Crystal, Symmetry, System, Theory, Remark, Result
zinc-blende ZnS, "F4̄3m, #216", "Pb-for-Zn substitution, lowest-energy configuration for each charge state", HSE, not checked against measurements, "ε(+1/0) − E_VBM at ΔV/V = -1.5% (hydrostatic) 1.131 eV; ε(+1/0) − E_VBM at ΔV/V = +1.5% (hydrostatic) 1.102 eV; (+1/0) charge transition level above the VBM at -2% biaxial strain in the (001) plane 1.071 eV; (+1/0) charge transition level above the VBM at +2% biaxial strain in the (001) plane 1.002 eV; thermodynamic transition level ε(+1/0) relative to the valence band maximum, uniaxial stress along [110] giving -1% strain 1.076 eV; thermodynamic transition level ε(+1/0) relative to the valence band maximum, uniaxial stress along [110] giving +1% strain 1.084 eV"
4H-silicon carbide, "P6₃mc, #186", "complex formed by interstitial H and a N-for-C substitution, lowest-energy configuration for each charge state", HSE, the pair may not be bound; not checked against measurements, "ε(+2/0) − E_VBM at ΔV/V = -1.5% (hydrostatic) 1.178 eV; ε(+2/0) − E_VBM at ΔV/V = +1.5% (hydrostatic) 1.180 eV; (+2/0) charge transition level above the VBM at -2% biaxial strain in the (001) plane 1.081 eV; thermodynamic transition level (+2/0) relative to the valence band maximum, uniaxial stress along [100] giving -1% strain, energetically preferred orientation 1.108 eV; thermodynamic transition level (+2/0) relative to the valence band maximum, uniaxial stress along [100] giving +1% strain, energetically preferred orientation 1.161 eV"
alpha-quartz silicon dioxide, "P3₂21, #154", "complex formed by interstitial F and a S-for-O substitution, lowest-energy configuration for each charge state", HSE, the supercell may bias an open shell's anisotropy; not checked against measurements, "ε(+1/0) − E_VBM at ΔV/V = -1.5% (hydrostatic) 2.245 eV; ε(+1/0) − E_VBM at ΔV/V = +1.5% (hydrostatic) 2.138 eV; (+1/0) charge transition level above the VBM at -2% biaxial strain in the (001) plane 2.382 eV; (+1/0) charge transition level above the VBM at +2% biaxial strain in the (001) plane 1.996 eV; thermodynamic transition level (+1/0) relative to the valence band maximum, uniaxial stress along [100] giving -1% strain, energetically preferred orientation 2.217 eV; thermodynamic transition level (+1/0) relative to the valence band maximum, uniaxial stress along [100] giving +1% strain, energetically preferred orientation 2.123 eV"
2H-aluminum nitride, -, "complex formed by a Si-for-Al substitution and a Be-for-Al substitution, lowest-energy configuration for each charge state", HSE, its two charges lie on unlike sites or axes; not checked against measurements, "ε(+1/0) − E_VBM at ΔV/V = -1.5% (hydrostatic) 0.391 eV; ε(+1/0) − E_VBM at ΔV/V = +1.5% (hydrostatic) 0.502 eV; (+1/0) charge transition level above the VBM at -2% biaxial strain in the (001) plane 0.585 eV; (+1/0) charge transition level above the VBM at +2% biaxial strain in the (001) plane 0.270 eV; thermodynamic transition level (+1/0) relative to the valence band maximum, uniaxial stress along [100] giving -1% strain, energetically preferred orientation 0.470 eV; thermodynamic transition level (+1/0) relative to the valence band maximum, uniaxial stress along [100] giving +1% strain, energetically preferred orientation 0.409 eV"